Simulation summary

K2AgF4 (space group P21/c); r²SCAN; average Bader volume per K atom 18.7 Å³; average Bader volume per Ag atom 16.9 Å³; average Bader volume per F atom 15.9 Å³
Mg3Rh2Y3Zn (space group P-62m); r²SCAN; average partial charge on yttrium by Bader partitioning 1.54 e; average partial charge on magnesium by Bader partitioning 1.33 e; average partial charge on rhodium by Bader partitioning -2.87 e; average partial charge on zinc by Bader partitioning -2.90 e
CoNbNiRh (space group Pmmm); r²SCAN; K_0 236 GPa
In6Mg5 (space group P-1); r²SCAN; C44 20.9 GPa; C55 18.3 GPa; C66 16.8 GPa; C14 -0.1 GPa; C15 0.3 GPa; C16 -0.2 GPa